First-principles data

ScMgRuH6 (F-43m), spin-orbit: if heavy; DFT (r2SCAN); logarithmic average phonon frequency ω_log in r2SCAN, including any spin-orbit correction: 27.8 meV; intrinsic London penetration depth from r²SCAN, with any correction for spin-orbit coupling: 132 nm; ξ_clean (r²SCAN, incl. spin-orbit coupling correction, if any): 3 nm; r2SCAN pairing gap variation over the Fermi surface, with spin-orbit correction if any: 29 %; λ⟨ω²⟩ (r2SCAN, with any SOC correction): 6095 meV²
TiNb2C3 (Immm), spin-orbit: if heavy; DFT (r2SCAN); logarithmic average phonon frequency ω_log in r2SCAN, including any spin-orbit correction: 33.6 meV; clean-limit London penetration depth: 41 nm; ξ_clean (r²SCAN, incl. spin-orbit coupling correction, if any): 80 nm; r2SCAN pairing gap variation over the Fermi surface, with spin-orbit correction if any: 35 %; λ⟨ω²⟩ (r2SCAN, with any SOC correction): 1323 meV²
Ti2V3C5 (R-3m), spin-orbit: if heavy; DFT (r2SCAN); logarithmic average phonon frequency ω_log in r2SCAN, including any spin-orbit correction: 32.6 meV; clean-limit London penetration depth: 63 nm; ξ_clean (r²SCAN, incl. spin-orbit coupling correction, if any): 42 nm; r2SCAN pairing gap variation over the Fermi surface, with spin-orbit correction if any: 78 %; λ⟨ω²⟩ (r2SCAN, with any SOC correction): 1229 meV²
Nb-Be-Zn compound Nb5BeZn2 (I4/mcm), spin-orbit: if heavy; DFT (r2SCAN); logarithmic average phonon frequency ω_log in r2SCAN, including any spin-orbit correction: 16.5 meV; intrinsic London penetration depth from r²SCAN, with any correction for spin-orbit coupling: 95 nm; ξ_clean (r²SCAN, incl. spin-orbit coupling correction, if any): 49 nm; r2SCAN pairing gap variation over the Fermi surface, with spin-orbit correction if any: 31 %; λ⟨ω²⟩ (r2SCAN, with any SOC correction): 260 meV²
Zr-Nb-Zn compound Zr2Nb2Zn (I4/mmm), spin-orbit: if heavy; DFT (r2SCAN); logarithmic average phonon frequency ω_log in r2SCAN, including any spin-orbit correction: 14.8 meV; intrinsic London penetration depth from r²SCAN, with any correction for spin-orbit coupling: 58 nm; ξ_clean (r²SCAN, incl. spin-orbit coupling correction, if any): 25 nm; r2SCAN pairing gap variation over the Fermi surface, with spin-orbit correction if any: 38 %; λ⟨ω²⟩ (r2SCAN, with any SOC correction): 282 meV²; Jd (clean limit): 120 MA/cm²
nickel gallium germanide Ni2GaGe (Fm-3m), spin-orbit: if heavy; DFT (r2SCAN); logarithmic average phonon frequency ω_log in r2SCAN, including any spin-orbit correction: 10.2 meV; intrinsic London penetration depth from r²SCAN, with any correction for spin-orbit coupling: 42 nm; ξ_clean (r²SCAN, incl. spin-orbit coupling correction, if any): 124 nm; r2SCAN pairing gap variation over the Fermi surface, with spin-orbit correction if any: 43 %; λ⟨ω²⟩ (r2SCAN, with any SOC correction): 133 meV²
Li-Cu compound Li2Cu (Fmmm), spin-orbit: if heavy; DFT (r2SCAN); logarithmic average phonon frequency ω_log in r2SCAN, including any spin-orbit correction: 17.9 meV; λ⟨ω²⟩ (r2SCAN, with any SOC correction): 201 meV²
Mg3B4O (R-3m), spin-orbit: if heavy; DFT (r2SCAN); logarithmic average phonon frequency ω_log in r2SCAN, including any spin-orbit correction: 59.2 meV; intrinsic London penetration depth from r²SCAN, with any correction for spin-orbit coupling: 54 nm; ξ_clean (r²SCAN, incl. spin-orbit coupling correction, if any): 37 nm; r2SCAN pairing gap variation over the Fermi surface, with spin-orbit correction if any: 161 %; λ⟨ω²⟩ (r2SCAN, with any SOC correction): 2851 meV²
C1 N2 Nb4 (I4/mmm), spin-orbit: if heavy; DFT (r2SCAN); logarithmic average phonon frequency ω_log in r2SCAN, including any spin-orbit correction: 20.8 meV; intrinsic London penetration depth from r²SCAN, with any correction for spin-orbit coupling: 55 nm; ξ_clean (r²SCAN, incl. spin-orbit coupling correction, if any): 30 nm; r2SCAN pairing gap variation over the Fermi surface, with spin-orbit correction if any: 70 %; λ⟨ω²⟩ (r2SCAN, with any SOC correction): 864 meV²
As1 Mo5 Si2 (Fmmm), spin-orbit: if heavy; DFT (r2SCAN); logarithmic average phonon frequency ω_log in r2SCAN, including any spin-orbit correction: 16.0 meV; intrinsic London penetration depth from r²SCAN, with any correction for spin-orbit coupling: 81 nm; ξ_clean (r²SCAN, incl. spin-orbit coupling correction, if any): 13 nm; r2SCAN pairing gap variation over the Fermi surface, with spin-orbit correction if any: 29 %; λ⟨ω²⟩ (r2SCAN, with any SOC correction): 414 meV²
strontium germanide SrGe2 (I41/amd), spin-orbit: if heavy; DFT (r2SCAN); logarithmic average phonon frequency ω_log in r2SCAN, including any spin-orbit correction: 9.2 meV; intrinsic London penetration depth from r²SCAN, with any correction for spin-orbit coupling: 79 nm; ξ_clean (r²SCAN, incl. spin-orbit coupling correction, if any): 53 nm; r2SCAN pairing gap variation over the Fermi surface, with spin-orbit correction if any: 34 %; λ⟨ω²⟩ (r2SCAN, with any SOC correction): 148 meV²
L21 Ru2VGa, spin-orbit: if heavy; DFT (r2SCAN); logarithmic average phonon frequency ω_log in r2SCAN, including any spin-orbit correction: 23.3 meV; twice the first moment of the Eliashberg function α²F(ω): 71 meV²
Zn-Ga compound ZnGa7 (Pm), spin-orbit: if heavy; DFT (r2SCAN); logarithmic average phonon frequency ω_log in r2SCAN, including any spin-orbit correction: 12.8 meV; intrinsic London penetration depth from r²SCAN, with any correction for spin-orbit coupling: 45 nm; ξ_clean (r²SCAN, incl. spin-orbit coupling correction, if any): 4478 nm; λ⟨ω²⟩ (r2SCAN, with any SOC correction): 103 meV²
Li3Pd2H7 (I4/mmm), spin-orbit: if heavy; DFT (r2SCAN); logarithmic average phonon frequency ω_log in r2SCAN, including any spin-orbit correction: 60.9 meV; intrinsic London penetration depth from r²SCAN, with any correction for spin-orbit coupling: 46 nm; ξ_clean (r²SCAN, incl. spin-orbit coupling correction, if any): 774 nm; r2SCAN pairing gap variation over the Fermi surface, with spin-orbit correction if any: 53 %; λ⟨ω²⟩ (r2SCAN, with any SOC correction): 4451 meV²
titanium molybdenum nitride Ti4MoN2 (I4/mmm), spin-orbit: if heavy; DFT (r2SCAN); logarithmic average phonon frequency ω_log in r2SCAN, including any spin-orbit correction: 20.5 meV; intrinsic London penetration depth from r²SCAN, with any correction for spin-orbit coupling: 55 nm; ξ_clean (r²SCAN, incl. spin-orbit coupling correction, if any): 47 nm; r2SCAN pairing gap variation over the Fermi surface, with spin-orbit correction if any: 99 %; λ⟨ω²⟩ (r2SCAN, with any SOC correction): 632 meV²
P2 Rh3 Si1 Ti3 (P-62m), spin-orbit: if heavy; DFT (r2SCAN); logarithmic average phonon frequency ω_log in r2SCAN, including any spin-orbit correction: 20.6 meV; intrinsic London penetration depth from r²SCAN, with any correction for spin-orbit coupling: 163 nm; ξ_clean (r²SCAN, incl. spin-orbit coupling correction, if any): 19 nm; r2SCAN pairing gap variation over the Fermi surface, with spin-orbit correction if any: 22 %; λ⟨ω²⟩ (r2SCAN, with any SOC correction): 444 meV²